First-principles data

compound; space group; system; theory; remark; result
Pt₄Pd₂CsSi₄; I4/mmm; -; r2SCAN; -; magnetic moment per atom 0.00 μB per atom
LiAgGaAlS4; I-4; P on S's site; the study of a defect in HSE06 (with r2SCAN's lattice and size correction); -; "HSE06 donor ionization energy 2.76 eV; EA − E_VBM of the defect (HSE06) 1.51 eV; HSE06 energy separation between the deepest defect level and the nearest band edge 1.51 eV"
scandium(III) sulfide; Fddd; -; G₀W₀@r2SCAN; -; calculated Eg,dir − Eg (G0W0, no excitonic effects) 0.03 eV
Zn₈Mg₃₁PbO₄₀; I4/m; -; the study of doping limits (r2SCAN, against HSE06's band edges); -; "p-type doping limit relative to the valence band maximum -0.68 eV; n-type Fermi-level pinning position below the conduction band edge 3.25 eV"
ScSbO₄; I4₁md; -; r2SCAN; -; "mass density 5.39 g/cc; decomposition energy (negative if stable) 23 meV atom⁻¹; cohesive energy Ec 5.52 eV/atom"
Zn₁₁LuLa₁₁GeSi₁₂; P6̄m2; -; r2SCAN; -; heat of formation -0.71 eV/atom
CdMg₂Te₃; Cc; -; r2SCAN+rVV10; -; V/N 33.8 Å³/atom
(111)-oriented WTaB₂ surface; Pmmn; -; r2SCAN; on (111), next to B and Ta; "N₂ dissociation barrier relative to the adsorbed molecule at the r2SCAN level 0.70 eV; E_ads(dissociated N₂, adjacent fragments, r2SCAN) -3.10 eV"
GaAuF₈; P1̄; -; r2SCAN+rVV10; -; calculated band gap 1.91 eV
Rb2BaCr2O8; R-3m; -; r2SCAN+rVV10; -; "mass density 4.27 g/cc; decomposition energy (negative if stable) -17 meV atom⁻¹; cohesive energy Ec 5.04 eV/atom"
(0001)-oriented Ti₃Mg₄N₆ surface; R3̄m; -; RPBE; -; RPBE molecular adsorption energy of H₂O -0.25 eV
TiFe4Co4; I4/mmm; -; r2SCAN; -; "mass density 7.92 g/cc; decomposition energy (negative if stable) 84 meV atom⁻¹; cohesive energy Ec 4.85 eV/atom; total density of states (TDOS) at EF 0.56 per eV per atom"
Cs₅As₃O₁₀; C2/c; -; HSE06; -; calculated lowest direct bandgap 5.32 eV
yttrium(III) telluride; C2/m; -; r2SCAN+D4; -; heat of formation -1.65 eV/atom
Al₆MgSiAs₈; P4̄2m; -; r2SCAN; -; heat of formation -0.57 eV/atom
ZnGaPS; Pmn21; Cu on Zn's site; the study of a defect (r2SCAN, against HSE06's band edges, with one trapped carrier's self-interaction removed); -; defect formation energy (DFE) with EF at the center of the band gap, under defect-favoring growth conditions -0.15 eV